Calculated properties

reaction [Ga(C2HO4)(H2O)5]²⁺ ⇌ [Ga(C2O4)(H2O)4]⁺ + H2O + H⁺ in aqueous solution, ligand, in any protonation state: oxalate; ωB97M-V/C-PCM//B3LYP-D4 with no outer waters and a literature proton hydration energy (remark: the same calculation in ωB97M-V/SMD missed its lab check); negative base-10 logarithm of the acid dissociation constant at 25 °C: -11.4
hydrogen-terminated Si(001)-2×1 surface with one phosphorus atom just beneath the reaction site, reaction H* + H* → H2(g) (recombinative desorption) at the two atoms of one dimer (Si-H and Si-H), 2.36 nm² surface cell; rev-vdW-DF2//r2SCAN+rVV10 (remark: not checked against measurements); reaction energy with products at infinite separation: 1.11 eV; reaction energy, final state = products on the surface before desorption: 1.08 eV; energy required to desorb the gaseous product: 0.04 eV